{"formula": "SbBO₃", "case": "antimony-site phosphorus in a sheet, substituted fraction x = 1/6", "xc": "DFT (LDA)", "remark": "doubtful: it includes the strain energy of another functional's geometry", "substitution energy [eV]": -0.48}
{"formula": "In₅AlAs₂Sb₄", "sg": "#1", "case": "antimony-site phosphorus (site 2 of 4), substituted fraction x = 1/12", "xc": "r2SCAN+rVV10+SOC", "remark": "doubtful: it includes the strain energy of another functional's geometry", "substitution energy [eV]": -0.29}
{"formula": "Ca₂IrSi", "sg": "#160", "case": "neutral missing iridium atom, periodic cell with 28 atoms", "xc": "hybrid DFT (HSE06)", "DOS near EF (about ±0.4 eV) [states/eV per atom]": 0.593}
{"formula": "Mg₄La₂PtPd (010)", "sg": "#38", "case": "slab thickness = 10.7 Å", "xc": "r2SCAN+D3(BJ)+SOC", "DOS near EF (about ±0.2 eV) [states/eV per atom]": 0.693}
{"formula": "ordered Cs₀.₅RbKLi₀.₅Bi", "sg": "#166", "xc": "DFT (PBEsol)", "V/N [Å³/atom]": 41.3}
{"formula": "RbK₂PtO₄", "sg": "#119", "xc": "hybrid DFT (HSE06)", "DOS near EF (about ±0.2 eV) [states/eV per atom]": 0.956}
{"formula": "CdZn2SeTe2", "sg": "I-4m2", "case": "neutral Zn-on-Cd antisite, 30-atom cell", "xc": "r2SCAN0", "calculated largest gap near EF [eV]": 2.795, "calculated E_LUMO − E_HOMO [eV]": 2.795}
{"formula": "Ti₅MoCo₄", "sg": "#123", "xc": "DFT (PBEsol)", "DOS near EF (about ±0.4 eV) [states/eV per atom]": 1.064}